Calculated properties

Within scalar-relativistic r²SCAN, an isolated pair of neutral Sb and Os atoms (lowest electronic state found, positive if the Os end is positive) is found to have a dipole moment (0.9 Å apart) of -2.05 D, a dipole moment (1 Å apart) of -1.39 D, a dipole moment (1.1 Å apart) of -0.96 D, a dipole moment (1.2 Å apart) of -0.71 D, a dipole moment (1.3 Å apart) of -1.93 D and a dipole moment (1.4 Å apart) of -1.51 D.
gaseous Y(NH2)3 was studied in PBE0-D3(BJ), where its dipole moment equals 0.00 D, its HOMO energy equals -6.39 eV, its calculated HOMO-LUMO gap equals 5.21 eV, its zero-point energy equals 188.9 kJ/mol, its standard entropy at 298 K equals 353 J/(mol K) and its harmonic wavenumber of the strongest infrared band equals 563 cm-1.
Within scalar-relativistic r²SCAN, the In–Xe pair (neutral atoms, isolated) (lowest-energy state found, μ > 0 for Xe(δ+) polarity) is found to have a dipole moment (2.4 Å apart) of 3.62 D, a dipole moment (2.6 Å apart) of 2.99 D, a dipole moment (2.8 Å apart) of 2.40 D, a dipole moment (3 Å apart) of 1.87 D, a dipole moment (3.25 Å apart) of 1.33 D and a dipole moment (3.5 Å apart) of 0.92 D.
gaseous Al(SiH3) (name: (silyl)aluminium) was studied in ωB97M-V without VV10//ωB97X-D3(BJ), where its dipole moment equals 1.47 D.